| Formula | Symmetry | Method | Remark | Electron effective mass [m₀] |
|---|---|---|---|---|
| SrAl2O4 | Fd-3m | LDA | - | 0.34 |
| Al4As3Sb | R3m | HSE06 | - | 0.32 |
| Cu₂CdSiS₄ | I4̄2m | PBEsol | - | 0.17 |
| SrCaNCl | R-3m | PBEsol | - | 0.55 |
| AgCd₂AlSe₄ | I4̄2m | optB88-vdW | - | 0.09 |
| ordered MgS₀.₂₅Se₀.₅Te₀.₂₅ | R3m | AM05 | - | 0.21 |
| NaLaBi2O6 | R3 | PBEsol | - | 0.52 |
| Ba4Po3Te | Pm-3m | PBEsol | - | 0.34 |
| SnSiO4 | P2221 | r2SCAN | - | 0.65 |
| Cu3NbSeTe3 | R3m | PBEsol | - | 0.96 |
| AsP₇S₁₂ | P1 | r2SCAN+D3(BJ) | - | 1.38 |
| SrGaBS₄ | P4/nbm | HSE06 | doubtful | 0.49 |